Q: What does PBEsol give for Ca4PTe2Cl (I4/mmm)?
A: The low-frequency dielectric constant is 17.0.

Q: What does r²SCAN give for tetragonal AlHO3Sr2 (I4mm, tetragonal) (under 3 GPa pressure)?
A: The low-frequency dielectric constant is 10.7.

Q: What does r2SCAN+D4 give for monoclinic cesium aluminum sulfide CsAlS2 (C2/c, monoclinic)?
A: The low-frequency dielectric constant is 6.7.

Task: estimate the r²SCAN result for SnZrF6 (R-3).
Answer: low-frequency dielectric constant 15.0

Experiment gives BiNbO4 (Pnna) a static permittivity of 41 (ceramic, sintered at 920 C with ZnO-B2O3 aid, microwave frequency).
Task: estimate the PBEsol result for triclinic bismuth niobate.
Answer: low-frequency dielectric constant 50.1

Task: estimate the PBEsol result for rhombohedral CsAuF6 (cesium hexafluoroaurate) (R-3, rhombohedral).
Answer: low-frequency dielectric constant 5.2

Q: What does PBEsol give for tetragonal HgLi2Se4Si (I-42m, tetragonal)?
A: The low-frequency dielectric constant is 11.8.

Q: What does PBEsol give for tetragonal AsB2P (P-4m2, tetragonal) (under 12 GPa pressure) (remark: doubtful)?
A: The low-frequency dielectric constant is 9.8.

Q: What does PBEsol give for hexagonal BiFTe (P63mc, hexagonal) (+1% equibiaxial strain in (0001))?
A: The low-frequency dielectric constant is 35.4.

Task: estimate the PBEsol result for tetragonal AsMg2Na2Sb (P4mm, tetragonal) (remark: doubtful).
Answer: low-frequency dielectric constant 18.4

Q: What does r²SCAN give for GaSiO3 (P-31m)?
A: The low-frequency dielectric constant is 7.8.

Q: What does PBEsol give for Rb4HICl2 (Cmmm)?
A: The low-frequency dielectric constant is 6.3.